Relaxed structures from a DFT study of these cases:
- P on Si's site with added H near the interface of SiO2 on Si(001) (model 3)
- P on Si's site near the interface of SiO2 on Si(001) (model 3)

They can include metastable forms and reference structures, such as a clean host or a free molecule. Learned potentials proposed many of the starting structures, and made any amorphous part.

A periodic cell (H7O69PSi132), relaxed in r2SCAN:
209
Lattice="10.8886 0 0 0 10.8886 0 0.5359 0.1607 30.0152" pbc="T T T"
O 2.809 8.208 0.129
O 8.323 2.722 0.241
Si 1.655 7.123 0.603
Si 3.925 9.333 0.611
Si 1.279 1.297 0.718
Si 4.389 4.116 0.669
Si 9.138 9.1 0.737
Si 7.25 1.587 0.78
Si 9.438 3.784 0.84
Si 7.452 7.384 0.753
Si 2.809 5.429 1.846
Si 5.577 8.224 1.915
Si 2.833 0.048 1.958
Si 8.328 5.532 1.955
Si 0.092 8.222 1.963
Si 5.681 2.782 2.068
Si 8.305 10.854 2.078
Si 0.052 2.633 2.178
Si 4.226 6.779 3.239
Si 4.232 1.391 3.32
Si 1.493 4.102 3.317
Si 1.463 9.58 3.332
Si 6.996 4.178 3.389
Si 9.721 6.798 3.363
Si 6.844 9.574 3.384
Si 9.638 1.269 3.502
Si 2.862 8.164 4.612
Si 5.542 0.046 4.746
Si 8.304 2.744 4.737
Si 2.865 2.751 4.674
Si 0.169 5.444 4.724
Si 5.565 5.485 4.693
Si 8.282 8.176 4.663
Si 0.154 10.856 4.797
Si 4.226 4.109 6.044
Si 1.534 6.825 6.041
Si 4.186 9.522 6.036
Si 1.515 1.385 6.063
Si 6.929 1.398 6.084
Si 9.692 4.078 6.074
Si 6.935 6.83 6.051
Si 9.637 9.499 6.077
Si 0.153 2.72 7.435
Si 5.579 2.762 7.417
Si 8.304 5.447 7.387
Si 2.882 5.469 7.413
Si 0.138 8.153 7.399
Si 5.571 8.19 7.405
Si 2.852 10.891 7.403
Si 8.301 10.9 7.417
Si 4.22 1.38 8.731
Si 9.674 6.785 8.743
Si 9.671 1.355 8.791
Si 1.529 4.087 8.759
Si 6.964 4.099 8.775
Si 4.234 6.83 8.793
Si 1.478 9.536 8.753
Si 6.93 9.545 8.767
Si 2.889 2.725 10.113
Si 8.311 2.723 10.143
Si 11.037 5.426 10.088
Si 5.621 5.465 10.131
Si 2.836 8.2 10.125
Si 8.31 8.152 10.077
Si 5.566 10.936 10.091
Si 11.036 10.879 10.146
Si 1.48 6.785 11.448
Si 4.186 9.62 11.448
Si 1.543 1.36 11.478
Si 6.909 1.373 11.486
Si 4.267 4.081 11.463
Si 9.723 4.067 11.477
Si 6.992 6.818 11.493
Si 9.653 9.484 11.456
Si 5.569 8.256 12.71
Si 11.096 2.707 12.831
Si 8.384 5.421 12.836
Si 2.897 5.453 12.764
Si 10.97 8.081 12.82
Si 8.249 10.829 12.764
Si 5.594 2.755 12.893
Si 2.873 10.946 12.918
Si 9.648 1.287 14.034
Si 4.277 6.862 14.034
Si 1.458 9.45 14.102
Si 1.611 4.09 14.168
Si 6.997 4.129 14.213
Si 6.89 9.509 14.171
Si 4.232 1.461 14.339
Si 9.652 6.765 14.304
Si 6 5.961 15.349
Si 2.887 8.158 15.434
Si 10.815 10.641 15.38
Si 8.41 2.667 15.458
Si 0.279 5.401 15.565
Si 7.919 7.869 15.575
Si 5.648 10.955 15.594
Si 3.15 3.104 15.712
O 0.943 0.677 16.291
Si 10.143 3.637 16.708
Si 4.495 4.828 16.754
Si 4.198 9.547 16.778
Si 9.206 9.496 16.776
Si 7.336 1.148 16.899
Si 1.907 6.574 16.86
O 2.364 2.607 17.114
Si 0.85 1.993 17.223
O 3.267 5.774 17.441
O 8.312 10.783 17.366
H 3.322 10.364 17.673
P 7.021 7.112 17.922
O 5.274 4.141 18.02
H 9.676 4.026 18.054
O 9.972 8.821 18.081
O 6.908 2.04 18.221
O 1.178 7.16 18.209
Si 5.542 8.563 18.403
O 0.414 1.411 18.671
Si 6.43 3.438 18.9
Si 10.683 7.627 18.915
O 9.703 6.337 19.101
H 3.933 6.943 19.106
O 7.67 4.46 19.203
O 5.857 9.848 19.357
Si 8.141 6.014 19.473
O 4.428 7.663 19.558
Si 10.893 1.295 20.211
O 5.751 3.081 20.318
O 11.116 8.199 20.371
O 9.285 1.165 20.494
Si 5.601 10.422 20.839
O 0.674 10.822 20.811
O 4.58 0.769 20.884
O 0.543 2.634 20.911
O 3.184 2.966 21.009
O 8.044 6.274 21.083
Si 4.652 2.354 21.234
Si 4.502 7.672 21.274
Si 10.921 9.443 21.376
O 7.003 10.903 21.445
Si 8.584 0.231 21.63
O 1.563 4.958 21.551
O 3.004 7.252 21.63
O 9.325 9.678 21.597
Si 1.754 3.333 21.69
O 4.923 9.17 21.652
O 5.573 6.61 21.786
Si 7.027 6.085 22.314
Si 2.302 6.049 22.474
O 6.946 4.527 22.73
O 5.15 2.55 22.764
O 0.74 9.113 22.788
O 8.793 0.914 23.075
O 1.634 2.79 23.2
O 3.516 5.265 23.196
O 1.328 6.682 23.579
O 7.459 6.98 23.589
Si 6.165 3.443 23.651
H 2.096 3.219 23.928
Si 0.568 8.052 23.991
O 9.904 7.705 24.176
O 7.173 2.471 24.442
Si 8.109 1.154 24.512
Si 3.939 5.09 24.741
O 5.323 4.276 24.754
Si 8.518 7.206 24.798
O 7.226 10.731 24.917
O 2.729 4.205 25.357
O 4.094 6.551 25.388
O 1.179 8.634 25.352
O 9.311 1.428 25.553
O 8.727 5.787 25.557
O 7.987 8.348 25.82
O 5.453 8.823 25.768
H 2.767 10.562 25.759
Si 6.9 9.545 25.981
O 0.726 2.702 26.201
Si 2.086 9.446 26.423
Si 4.536 7.674 26.471
Si 10.129 2.233 26.685
Si 2.004 3.571 26.659
O 9.315 3.596 27.034
Si 8.942 5.176 27.042
O 3.201 8.407 27.019
O 3.088 2.619 27.377
O 6.931 10.229 27.446
O 5.22 4.203 27.459
O 1.616 4.814 27.598
O 5.368 6.877 27.618
O 1.123 10.025 27.584
O 5.369 1.488 27.737
O 10.148 6.026 27.738
O 7.56 5.365 27.846
O 10.323 1.196 27.916
Si 4.542 2.841 28.045
Si 5.986 5.47 28.151
Si 6.132 0.27 28.503
Si 0.564 5.544 28.582
Si 11.01 10.778 28.605
O 9.914 9.721 29.167
O 1.357 6.755 29.292
H 7.712 7.31 29.332
O 5.066 10.218 29.279
O 7.189 0.957 29.498
O 4.403 3.112 29.634
O 10.93 4.441 29.627
H 2.318 2.367 29.703
O 5.761 5.362 29.754
O 0.91 0.341 29.935

A periodic cell (H7O69PSi132), relaxed in r2SCAN:
209
Lattice="10.8886 0 0 0 10.8886 0 0.5359 0.1607 30.0152" pbc="T T T"
O 2.805 8.198 0.146
O 8.316 2.711 0.252
Si 1.653 7.111 0.617
Si 3.92 9.323 0.623
Si 1.271 1.279 0.725
Si 4.379 4.107 0.676
Si 9.128 9.086 0.744
Si 7.243 1.576 0.789
Si 7.443 7.371 0.761
Si 9.433 3.771 0.852
Si 2.803 5.418 1.86
Si 5.57 8.211 1.925
Si 2.825 0.035 1.969
Si 8.317 5.518 1.963
Si 0.082 8.209 1.971
Si 5.668 2.768 2.073
Si 8.296 10.841 2.086
Si 0.046 2.618 2.186
Si 4.218 6.768 3.249
Si 4.223 1.377 3.329
Si 1.484 4.088 3.325
Si 1.452 9.566 3.339
Si 6.984 4.164 3.394
Si 9.71 6.784 3.37
Si 6.835 9.562 3.393
Si 9.63 1.255 3.509
Si 2.85 8.15 4.62
Si 2.854 2.735 4.682
Si 8.292 2.729 4.742
Si 0.156 5.429 4.731
Si 5.554 5.47 4.701
Si 8.271 8.161 4.67
Si 5.53 0.031 4.753
Si 0.142 10.84 4.804
Si 4.213 4.094 6.05
Si 1.52 6.811 6.046
Si 4.173 9.507 6.044
Si 1.503 1.369 6.07
Si 6.917 1.384 6.089
Si 9.678 4.063 6.081
Si 6.923 6.815 6.058
Si 9.625 9.484 6.083
Si 0.139 2.703 7.439
Si 5.565 2.746 7.422
Si 8.289 5.431 7.394
Si 2.866 5.451 7.417
Si 11.012 8.137 7.405
Si 5.555 8.172 7.412
Si 2.837 10.875 7.41
Si 8.287 10.884 7.421
Si 4.205 1.365 8.737
Si 9.657 6.771 8.747
Si 9.656 1.338 8.795
Si 1.513 4.07 8.762
Si 6.947 4.082 8.781
Si 4.216 6.81 8.797
Si 1.463 9.518 8.76
Si 6.915 9.529 8.77
Si 2.872 2.707 10.118
Si 8.294 2.705 10.146
Si 5.6 5.444 10.136
Si 11.019 5.408 10.089
Si 8.293 8.137 10.082
Si 2.818 8.178 10.128
Si 5.551 10.919 10.093
Si 11.017 10.86 10.151
Si 4.173 9.596 11.444
Si 1.525 1.34 11.48
Si 6.892 1.355 11.489
Si 4.247 4.061 11.473
Si 9.704 4.052 11.477
Si 1.458 6.764 11.451
Si 6.969 6.802 11.492
Si 9.633 9.468 11.465
Si 5.552 8.237 12.714
Si 11.078 2.693 12.83
Si 2.875 5.438 12.771
Si 8.356 5.403 12.832
Si 10.947 8.058 12.823
Si 8.225 10.812 12.774
Si 5.572 2.726 12.899
Si 2.854 10.913 12.909
Si 9.632 1.276 14.034
Si 4.248 6.855 14.039
Si 1.446 9.419 14.098
Si 1.592 4.067 14.173
Si 6.965 4.121 14.211
Si 6.869 9.488 14.185
Si 4.217 1.408 14.332
Si 9.614 6.747 14.301
Si 5.964 5.947 15.348
Si 10.809 10.623 15.362
Si 8.369 2.647 15.457
Si 2.873 8.148 15.454
Si 11.141 5.405 15.554
Si 7.914 7.872 15.596
Si 5.604 10.898 15.619
Si 3.146 3.049 15.688
O 0.951 0.645 16.271
Si 10.162 3.588 16.647
Si 4.453 4.786 16.705
Si 4.169 9.505 16.847
Si 9.213 9.496 16.765
Si 7.308 1.103 16.881
Si 1.885 6.55 16.854
O 2.373 2.567 17.107
Si 0.865 1.95 17.21
O 3.177 5.645 17.335
O 8.322 10.784 17.356
H 3.262 10.373 17.657
P 6.981 7.115 17.869
O 5.269 4.12 17.983
H 9.809 3.955 18.069
O 9.983 8.836 18.072
O 6.912 2.011 18.227
O 1.158 7.132 18.2
Si 5.435 8.517 18.546
O 0.392 1.388 18.649
H 8.584 4.047 18.623
Si 6.367 3.384 18.859
Si 10.708 7.664 18.919
O 7.766 4.418 19.079
O 9.693 6.386 19.142
O 5.932 9.889 19.325
Si 8.11 6.205 19.465
O 4.559 7.681 19.655
Si 10.939 1.353 20.214
O 5.811 3.176 20.338
O 11.143 8.264 20.358
O 9.335 1.271 20.532
O 4.632 0.843 20.791
O 0.623 2.731 20.802
Si 5.646 10.473 20.805
O 0.71 10.891 20.84
O 3.241 3.044 20.997
O 7.957 6.204 21.067
Si 4.689 2.399 21.227
Si 4.549 7.767 21.267
O 7.037 0.133 21.399
Si 10.944 9.501 21.374
O 1.624 5.062 21.493
Si 8.61 0.303 21.63
Si 1.799 3.439 21.637
O 9.343 9.746 21.555
O 3.05 7.392 21.724
O 4.995 9.274 21.695
O 5.564 6.703 21.938
Si 6.996 6.113 22.37
Si 2.347 6.14 22.459
O 5.184 2.549 22.757
O 6.933 4.556 22.798
O 0.727 9.157 22.794
O 8.806 0.934 23.1
O 1.609 2.879 23.134
O 3.511 5.287 23.199
O 1.327 6.711 23.566
O 7.563 7.003 23.589
Si 6.157 3.446 23.687
H 2.028 3.303 23.891
Si 0.612 8.094 24.002
O 9.96 7.76 24.274
Si 8.104 1.152 24.533
O 7.165 2.469 24.474
Si 3.911 5.095 24.744
O 5.277 4.246 24.78
Si 8.566 7.223 24.838
O 7.227 10.721 24.922
O 2.686 4.218 25.346
O 1.283 8.695 25.324
O 4.081 6.54 25.421
O 9.296 1.418 25.587
O 8.753 5.792 25.581
O 5.458 8.807 25.772
O 7.991 8.346 25.858
H 2.835 10.617 25.87
Si 6.899 9.537 25.99
O 0.72 2.683 26.203
Si 4.542 7.666 26.49
Si 2.132 9.473 26.459
Si 10.127 2.223 26.706
Si 1.992 3.566 26.653
O 9.325 3.593 27.058
Si 8.95 5.172 27.065
O 3.224 8.412 27.06
O 3.089 2.622 27.362
O 5.227 4.197 27.474
O 6.918 10.229 27.453
O 1.603 4.796 27.61
O 5.38 6.872 27.636
O 1.12 10.007 27.601
O 5.357 1.483 27.755
O 10.146 6.025 27.773
O 10.331 1.19 27.939
O 7.565 5.355 27.862
Si 4.533 2.841 28.05
Si 5.991 5.463 28.166
Si 6.122 0.264 28.513
Si 0.565 5.531 28.6
Si 11.007 10.762 28.619
O 9.903 9.708 29.174
O 1.366 6.739 29.305
H 7.701 7.301 29.34
O 5.06 10.212 29.294
O 7.184 0.948 29.506
O 4.377 3.115 29.638
O 10.933 4.43 29.649
H 2.304 2.336 29.695
O 5.761 5.351 29.769
O 0.899 0.313 29.96

A periodic cell (H7O69PSi132), relaxed in r2SCAN:
209
Lattice="10.8886 0 0 0 10.8886 0 0.5359 0.1607 30.0152" pbc="T T T"
O 2.815 8.208 0.136
O 8.328 2.722 0.244
Si 1.662 7.123 0.609
Si 3.931 9.333 0.614
Si 1.285 1.292 0.721
Si 4.395 4.117 0.674
Si 9.143 9.099 0.738
Si 7.254 1.588 0.782
Si 9.446 3.781 0.844
Si 7.457 7.383 0.752
Si 2.813 5.428 1.851
Si 5.582 8.221 1.915
Si 2.839 0.046 1.962
Si 8.332 5.53 1.954
Si 0.096 8.222 1.966
Si 5.686 2.783 2.071
Si 8.309 10.853 2.079
Si 0.056 2.627 2.181
Si 4.231 6.777 3.241
Si 4.238 1.389 3.321
Si 1.496 4.098 3.317
Si 1.467 9.579 3.334
Si 7.002 4.177 3.391
Si 9.725 6.795 3.362
Si 6.847 9.572 3.383
Si 9.641 1.266 3.505
Si 2.865 8.161 4.613
Si 5.545 0.043 4.745
Si 2.869 2.747 4.673
Si 8.307 2.742 4.739
Si 0.171 5.44 4.722
Si 5.569 5.483 4.694
Si 8.285 8.172 4.66
Si 0.157 10.852 4.799
Si 4.228 4.104 6.041
Si 1.534 6.821 6.038
Si 4.189 9.519 6.036
Si 1.518 1.382 6.062
Si 6.93 1.395 6.082
Si 9.695 4.077 6.075
Si 6.939 6.829 6.051
Si 9.638 9.494 6.074
Si 0.156 2.717 7.432
Si 5.579 2.757 7.414
Si 8.307 5.445 7.386
Si 2.882 5.462 7.408
Si 0.137 8.147 7.395
Si 5.573 8.186 7.404
Si 2.853 10.889 7.402
Si 8.301 10.895 7.413
Si 4.22 1.378 8.732
Si 9.675 6.783 8.745
Si 1.477 9.53 8.746
Si 9.672 1.35 8.783
Si 1.531 4.082 8.758
Si 6.964 4.095 8.768
Si 4.233 6.822 8.784
Si 6.931 9.543 8.766
Si 2.889 2.721 10.115
Si 8.31 2.717 10.131
Si 11.04 5.421 10.087
Si 5.617 5.456 10.123
Si 2.834 8.19 10.111
Si 8.309 8.15 10.077
Si 5.566 10.933 10.09
Si 11.035 10.873 10.137
Si 1.488 6.78 11.445
Si 4.18 9.607 11.432
Si 1.54 1.349 11.472
Si 6.909 1.375 11.481
Si 4.269 4.076 11.467
Si 9.72 4.058 11.464
Si 6.983 6.812 11.482
Si 9.652 9.486 11.453
Si 5.558 8.247 12.699
Si 11.091 2.699 12.82
Si 8.372 5.409 12.815
Si 2.907 5.456 12.769
Si 10.977 8.082 12.807
Si 8.246 10.833 12.76
Si 5.593 2.746 12.898
Si 2.87 10.926 12.904
Si 9.642 1.293 14.038
Si 1.618 4.072 14.15
Si 4.277 6.871 14.054
Si 1.462 9.439 14.105
Si 6.992 4.136 14.215
Si 6.877 9.509 14.151
Si 4.237 1.418 14.323
Si 9.64 6.763 14.261
Si 6 5.963 15.376
Si 10.802 10.626 15.365
Si 8.386 2.661 15.47
Si 11.16 5.41 15.513
Si 7.902 7.855 15.52
Si 2.894 8.172 15.462
Si 5.629 10.913 15.61
Si 3.162 3.059 15.675
O 0.905 0.642 16.32
Si 10.169 3.627 16.658
Si 4.48 4.779 16.73
Si 9.172 9.477 16.723
Si 1.904 6.542 16.82
Si 7.315 1.121 16.901
Si 4.195 9.529 16.851
O 2.376 2.568 17.081
Si 0.861 1.977 17.22
O 3.186 5.644 17.327
O 8.315 10.766 17.346
H 3.279 10.41 17.638
P 7.015 7.19 17.934
H 9.746 4.027 18.044
O 5.253 4.082 17.991
O 9.945 8.773 18.029
O 6.91 2.009 18.23
O 1.131 7.061 18.194
H 10.037 5.432 18.635
Si 5.422 8.533 18.577
O 0.409 1.454 18.68
Si 6.394 3.398 18.895
Si 10.712 7.666 18.881
O 9.688 6.246 19.079
O 7.637 4.441 19.185
O 5.882 9.903 19.377
Si 7.927 6.022 19.48
O 4.498 7.695 19.647
Si 10.9 1.323 20.224
O 5.74 3.068 20.322
O 11.034 8.191 20.357
O 9.295 1.208 20.512
O 0.66 10.818 20.782
O 4.557 0.774 20.92
O 0.558 2.662 20.916
Si 5.604 10.438 20.876
O 3.184 2.984 21.038
O 8.022 6.27 21.078
Si 4.644 2.354 21.259
Si 4.531 7.716 21.26
Si 10.889 9.458 21.371
O 1.581 5.008 21.536
O 6.997 10.995 21.461
Si 8.576 0.276 21.642
O 9.3 9.71 21.585
Si 1.76 3.382 21.703
O 3.033 7.328 21.718
O 4.991 9.201 21.743
O 5.567 6.633 21.87
Si 7.014 6.105 22.348
Si 2.332 6.09 22.476
O 5.16 2.57 22.78
O 6.972 4.539 22.752
O 0.722 9.103 22.76
O 8.822 0.929 23.095
O 1.6 2.854 23.214
O 3.508 5.249 23.204
O 1.328 6.681 23.589
O 7.516 6.994 23.597
Si 6.179 3.457 23.665
H 2.071 3.273 23.942
Si 0.595 8.065 23.992
O 9.937 7.737 24.232
Si 8.119 1.161 24.526
O 7.181 2.476 24.456
Si 3.944 5.095 24.744
O 5.338 4.295 24.766
Si 8.547 7.218 24.825
O 7.241 10.732 24.923
O 1.243 8.692 25.314
O 2.745 4.202 25.373
O 4.09 6.556 25.394
O 9.314 1.431 25.577
O 8.749 5.793 25.575
O 7.996 8.35 25.847
O 5.463 8.825 25.771
H 2.816 10.607 25.816
Si 6.908 9.547 25.986
O 0.733 2.703 26.209
Si 2.119 9.473 26.43
Si 4.543 7.678 26.472
Si 10.138 2.236 26.701
Si 2.01 3.573 26.668
O 3.215 8.417 27.03
O 9.328 3.6 27.055
Si 8.95 5.178 27.059
O 3.086 2.619 27.396
O 5.221 4.203 27.468
O 6.934 10.234 27.451
O 1.617 4.818 27.603
O 5.373 6.878 27.621
O 1.125 10.022 27.582
O 5.37 1.49 27.744
O 10.148 6.031 27.766
O 10.337 1.202 27.933
O 7.562 5.363 27.854
Si 4.543 2.842 28.054
Si 5.988 5.472 28.155
Si 6.135 0.272 28.506
Si 0.571 5.544 28.592
Si 11.02 10.776 28.608
O 9.921 9.721 29.17
O 1.366 6.755 29.3
H 7.716 7.311 29.332
O 5.07 10.22 29.285
O 7.192 0.958 29.503
O 4.409 3.111 29.645
O 10.946 4.438 29.64
H 2.322 2.365 29.708
O 5.762 5.365 29.759
O 0.924 0.328 29.941

A periodic cell (H7O69PSi132), relaxed in r2SCAN:
209
Lattice="10.8886 0 0 0 10.8886 0 0.5359 0.1607 30.0152" pbc="T T T"
O 2.807 8.206 0.134
O 8.318 2.718 0.243
Si 1.656 7.12 0.608
Si 3.925 9.329 0.612
Si 1.278 1.285 0.718
Si 4.382 4.112 0.665
Si 9.132 9.093 0.736
Si 7.246 1.583 0.78
Si 9.434 3.779 0.844
Si 7.446 7.379 0.754
Si 2.804 5.424 1.849
Si 5.572 8.217 1.917
Si 2.831 0.042 1.961
Si 8.319 5.525 1.956
Si 0.085 8.216 1.964
Si 5.671 2.774 2.064
Si 8.298 10.847 2.078
Si 0.048 2.624 2.176
Si 4.219 6.773 3.241
Si 4.226 1.384 3.322
Si 1.485 4.094 3.316
Si 1.455 9.573 3.333
Si 6.985 4.17 3.388
Si 9.712 6.79 3.363
Si 6.837 9.568 3.385
Si 9.631 1.262 3.501
Si 2.851 8.155 4.613
Si 5.531 0.037 4.747
Si 2.855 2.741 4.674
Si 8.293 2.735 4.736
Si 0.158 5.434 4.723
Si 5.554 5.476 4.694
Si 8.272 8.166 4.663
Si 0.143 10.846 4.798
Si 4.213 4.099 6.044
Si 1.52 6.816 6.04
Si 4.174 9.512 6.037
Si 1.503 1.376 6.063
Si 6.917 1.389 6.084
Si 9.68 4.069 6.074
Si 6.923 6.821 6.051
Si 9.624 9.49 6.077
Si 0.138 2.708 7.434
Si 5.564 2.751 7.416
Si 8.289 5.435 7.386
Si 2.866 5.456 7.412
Si 11.011 8.141 7.398
Si 5.555 8.176 7.406
Si 2.836 10.88 7.403
Si 8.284 10.887 7.418
Si 4.203 1.37 8.731
Si 9.656 6.775 8.742
Si 9.654 1.343 8.789
Si 1.511 4.075 8.76
Si 6.948 4.087 8.774
Si 4.215 6.815 8.792
Si 1.461 9.524 8.752
Si 6.911 9.532 8.769
Si 2.871 2.712 10.114
Si 8.293 2.709 10.14
Si 5.6 5.449 10.13
Si 11.016 5.414 10.087
Si 8.291 8.138 10.079
Si 2.814 8.183 10.122
Si 5.542 10.921 10.091
Si 11.015 10.864 10.144
Si 1.457 6.771 11.449
Si 4.159 9.603 11.446
Si 1.519 1.345 11.474
Si 6.889 1.358 11.48
Si 4.248 4.066 11.467
Si 9.702 4.055 11.475
Si 6.968 6.803 11.491
Si 9.633 9.47 11.458
Si 5.545 8.242 12.707
Si 11.078 2.697 12.827
Si 2.874 5.442 12.763
Si 8.353 5.4 12.834
Si 10.941 8.061 12.824
Si 8.224 10.815 12.763
Si 5.572 2.729 12.892
Si 2.832 10.917 12.915
Si 9.624 1.28 14.026
Si 4.248 6.857 14.032
Si 1.413 9.431 14.119
Si 1.592 4.076 14.167
Si 6.968 4.109 14.216
Si 6.867 9.493 14.171
Si 4.2 1.422 14.319
Si 9.618 6.742 14.301
Si 5.973 5.95 15.337
Si 2.862 8.15 15.444
Si 10.769 10.644 15.393
Si 8.407 2.659 15.464
Si 11.142 5.396 15.554
Si 7.895 7.856 15.579
Si 5.612 10.93 15.591
Si 3.149 3.072 15.684
O 0.935 0.672 16.265
Si 10.146 3.626 16.711
Si 4.469 4.796 16.725
Si 4.187 9.516 16.808
Si 9.156 9.488 16.798
Si 7.294 1.149 16.879
Si 1.881 6.555 16.851
O 2.377 2.578 17.096
Si 0.86 1.982 17.207
O 3.189 5.671 17.341
O 8.169 10.719 17.46
H 3.326 10.332 17.72
P 7.082 7.132 17.908
O 5.272 4.125 17.987
H 9.692 4.005 18.063
O 9.937 8.827 18.098
O 6.871 2.015 18.226
O 1.15 7.165 18.182
Si 5.429 8.358 18.415
O 0.43 1.38 18.649
Si 6.427 3.448 18.878
Si 10.683 7.638 18.919
H 6.848 10.236 18.879
O 9.713 6.34 19.123
O 7.686 4.449 19.159
O 6.041 9.883 19.324
Si 8.151 5.997 19.467
O 4.517 7.762 19.619
Si 10.953 1.343 20.203
O 5.777 3.125 20.316
O 11.131 8.243 20.358
O 9.347 1.243 20.516
O 4.625 0.803 20.81
O 0.605 2.715 20.826
O 0.716 10.874 20.835
Si 5.668 10.488 20.882
O 3.216 2.993 21.013
O 8.03 6.243 21.073
Si 4.68 2.388 21.22
Si 4.561 7.733 21.232
O 7.074 0.133 21.392
Si 10.957 9.483 21.371
O 1.639 5.051 21.479
Si 8.657 0.306 21.647
Si 1.784 3.427 21.647
O 9.357 9.738 21.582
O 3.068 7.38 21.708
O 5.047 9.235 21.665
O 5.588 6.66 21.84
Si 7.026 6.096 22.325
Si 2.358 6.127 22.446
O 5.187 2.523 22.751
O 6.938 4.539 22.757
O 0.749 9.143 22.79
O 8.827 0.949 23.107
O 1.588 2.9 23.155
O 3.527 5.283 23.183
O 1.342 6.701 23.555
O 7.511 6.985 23.585
Si 6.164 3.442 23.662
H 2.018 3.328 23.903
Si 0.597 8.07 23.987
O 9.937 7.726 24.202
Si 8.114 1.163 24.538
O 7.174 2.475 24.462
Si 3.928 5.097 24.73
O 5.29 4.245 24.758
Si 8.549 7.213 24.806
O 7.236 10.728 24.91
O 2.699 4.233 25.343
O 1.225 8.655 25.339
O 4.104 6.548 25.394
O 9.303 1.424 25.594
O 8.75 5.792 25.566
O 8.002 8.351 25.827
O 5.466 8.818 25.763
H 2.795 10.586 25.799
Si 6.91 9.542 25.978
O 0.727 2.7 26.2
Si 2.109 9.456 26.434
Si 4.548 7.672 26.472
Si 2.003 3.577 26.649
Si 10.137 2.236 26.708
O 3.219 8.411 27.029
O 9.327 3.602 27.054
Si 8.954 5.181 27.053
O 3.1 2.627 27.349
O 6.931 10.233 27.441
O 5.238 4.202 27.459
O 1.616 4.805 27.609
O 5.379 6.878 27.622
O 1.126 10.016 27.589
O 5.367 1.486 27.741
O 10.156 6.033 27.752
O 10.345 1.202 27.939
O 7.57 5.37 27.852
Si 4.545 2.845 28.037
Si 5.995 5.471 28.155
Si 6.132 0.267 28.502
Si 0.569 5.541 28.59
Si 11.016 10.768 28.613
O 9.91 9.716 29.166
O 1.366 6.752 29.295
H 7.703 7.309 29.333
O 5.069 10.213 29.281
O 7.191 0.953 29.495
O 4.387 3.119 29.625
O 10.93 4.443 29.638
H 2.309 2.344 29.688
O 5.762 5.358 29.756
O 0.913 0.314 29.952
